[r2SCAN] C3In2N6 [R-3c]: energy separation between the two highest valence bands = 0.00 eV
[r2SCAN] Cs2F12RbRh3 [R-3m]: energy separation between the two highest valence bands = 0.00 eV
[r2SCAN] Ba3SrSn4O12 [Pmmm]: energy separation between the two highest valence bands = 0.00 eV
[r2SCAN+rVV10] F2O6P2Sn [P-3]: energy separation between the two highest valence bands = 0.02 eV
[r2SCAN] Na2MgCdF6 [P21/c]: energy separation between the two highest valence bands = 0.00 eV
[r2SCAN+rVV10] Ba4CaS5 [R-3m]: energy separation between the two highest valence bands = 0.03 eV
[r2SCAN] half-Heusler IrSnTa: energy separation between the two highest valence bands = 0.00 eV
[r2SCAN] AlF5LiNa [C2/c]: energy separation between the two highest valence bands = 0.03 eV
[r2SCAN] AuBiF6 [P4_12_12]: energy separation between the two highest valence bands = 0.00 eV
[r2SCAN+rVV10] CaCuDyTe3 [P2_1/m]: energy separation between the two highest valence bands = 0.16 eV
[r2SCAN+rVV10] H3NO3S [Pbca]: energy separation between the two highest valence bands = 0.00 eV
[r2SCAN+rVV10] tetragonal AgI [P4/nmm]: energy separation between the two highest valence bands = 0.00 eV
[r2SCAN] CuLa2ScSe5 [Cmc2_1]: energy separation between the two highest valence bands = 0.18 eV
[r2SCAN] K2Sb(SO4)F3 [P212121]: energy separation between the two highest valence bands = 0.00 eV
[r2SCAN] AgAu2F8Tl [I-4]: energy separation between the two highest valence bands = 0.03 eV
[r2SCAN+rVV10] AlCl4Rb [Pnma]: energy separation between the two highest valence bands = 0.00 eV